{"compound": "clean m-HfO2(-111)", "system": "O atom (bonded to C, and to Hf of the surface; one of 2 alike) of intact adsorbed CO2, coverage = 0.76/nm2", "method": "r²SCAN on r²SCAN+rVV10 geometries", "Bader charge of O (ground state) [e]": -1.23, "Bader charge of O (with the core hole, counting its charge) [e]": -0.70, "adsorbate's gain of Bader electrons with the core hole (which overstates the charge transfer)": 0.36, "range of the initial-state O 1s shifts over the like atoms (highest less lowest) [eV]": 0.13}
{"compound": "quartz (SiO2)", "space_group": "P3221", "system": "C_Si–H_i, q = -1", "method": "r2SCAN meta-GGA", "Bader charge of O (mean over 3 atoms 1.7 Å from the defect's centre) [e]": -1.41, "Bader charge of O (one atom 2.2 Å from the defect's centre) [e]": -1.54, "Bader charge of Si (one atom 2.8 Å from the defect's centre) [e]": 3.22, "Bader charge of Si (mean over 2 atoms 3.0 Å from the defect's centre) [e]": 3.23, "Bader charge of Si (one atom 3.1 Å from the defect's centre) [e]": 3.19, "Bader charge of O (mean over 2 atoms 3.3 Å from the defect's centre) [e]": -1.62}
{"compound": "rutile SnO2", "space_group": "P42/mnm", "system": "Ga_Sn–H_i, charge 0, atom: O with 1 Ga at 2.02 Å and 2 Sn at 2.05 to 2.06 Å, 2.0 Å from the defect", "method": "r2SCAN meta-GGA", "Bader charge of O (ground state) [e]": -1.29, "change in the Bader charge of O (from the perfect crystal) [e]": 0.00}
{"compound": "m-HfO2(010) with TiN(001) top and bottom electrodes and 7.5 additional O atoms per nm²", "system": "O atom (bonded to 4 Ti at 2.00 to 2.31 Å; 0.3 Å from the defect's centre; 0.3 Å into the electrode from the electrode's outer plane) at an N vacancy (in the electrode's outer plane) in a stack", "method": "r2SCAN meta-GGA", "remark": "one small model of the interface; includes a wider rearrangement of the stack; atoms move off their sites", "Bader charge of O (ground state) [e]": -1.32}
{"compound": "amorphous Al2O3 with a surface OH density of 7.2 nm⁻²", "system": "O atom (bonded to O and Al of the surface) of reacted atomic O (turned into HO2 (with OH from the slab, on Al)), coverage = 0.90/nm2", "method": "r²SCAN on r²SCAN+rVV10 geometries", "remark": "one small patch, and a learned potential made the glass; the surface is metastable, as it has a lower form; other products may be lower; less sure, as electrons probably drifted into a level that the hole pulls down", "Bader charge of O (with the core hole, counting its charge) [e]": -0.35, "adsorbate's gain of Bader electrons with the core hole (which overstates the charge transfer)": 0.59}
{"compound": "monoclinic ZrO2(-111) hydroxylated to 4.5 bridged OH groups/nm²", "system": "O atom (in C3H5O2; bonded to C, and to Zr of the surface) of reacted EtCOOH (split into C3H5O2 (on Zr) and H (on O)), coverage = 0.75/nm2", "method": "r²SCAN on r²SCAN+rVV10 geometries", "remark": "other products may be lower", "Bader charge of O (ground state) [e]": -1.29, "Bader charge of O (with the core hole, counting its charge) [e]": -0.75, "adsorbate's gain of Bader electrons with the core hole (which overstates the charge transfer)": 0.21}
{"compound": "clean (0001) surface of ruthenium", "system": "O atom (in C8H10O2Ru; bonded to C, and to Ru of the surface; one of 2 alike) of the adsorbed product of the step Ru(dmbd)(CO)3 → Ru(dmbd)(CO)2* + CO* (dmbd = 2,3-dimethylbutadiene), coverage = 0.99/nm2", "method": "r²SCAN on r²SCAN+rVV10 geometries", "remark": "the product may have lower forms", "Bader charge of O (ground state) [e]": -1.13, "Bader charge of O (with the core hole, counting its charge) [e]": -0.76, "adsorbate's gain of Bader electrons with the core hole (which overstates the charge transfer)": 0.86, "range of the initial-state O 1s shifts over the like atoms (highest less lowest) [eV]": 0.10}
{"compound": "monoclinic ZnGaInO4", "space_group": "P2/m", "system": "Sn_In, q = +1 defect on the In lattice site with d(In–O) = 2.17–2.23 Å (×6), Ga/Zn row-ordered model", "method": "r2SCAN meta-GGA", "Bader charge of O (mean over 6 atoms 2.1 Å from the defect's centre) [e]": -1.29, "Bader charge of In (mean over 6 atoms 3.3 Å from the defect's centre) [e]": 1.94, "Bader charge of O (mean over 2 atoms 3.4 Å from the defect's centre) [e]": -1.30, "Bader charge of Zn (one atom 3.6 Å from the defect's centre) [e]": 1.34}